Formula & Space group & Case & Theory & Result \\
\hline
WTa$_2$ & - & (001) thin film, thickness of about 10 Å, with substitution of the outermost Ta by Nb & PBEsol & near-Fermi-level density of states (DOS, window half-width ≈ 0.2 eV) 1.139 states/eV per atom \\
GdRu2B2 & Fddd & (010) surface, 4.4 Å film & HSE06 & near-Fermi-level density of states (DOS, window half-width ≈ 0.2 eV) 0.467 states/eV per atom; degree of spin polarisation around E$_F$ 2.57 %; largest atomic spin magnetic moment 7.063 Bohr magnetons \\